Calculations on one HF molecule in amorphous SiO2 (at one cell's bottleneck, in a ring of 9 Si and 9 O atoms, centred 2.19 Å from the nearest atom of the undisturbed glass, closest contact H to O 1.76 Å) with PBE0-D3(BJ) on r2SCAN+rVV10 geometries (remark: not checked against measurements; a learned potential made the glass) yield a barrier to permeation (highest point of the easiest path through the glass, relative to the free gas) of 0.18 eV and a barrier to diffusion (highest point of the easiest path through the glass, relative to the lowest site) of 0.59 eV.